Calculated properties

We ran WC on Cd3Nb (space group #221) and found that its formation energy per atom is 0.1 eV/atom.